DFT results

WS2, sheet, -0.5% biaxial strain in its plane; WC; calculated direct band gap 2.025 eV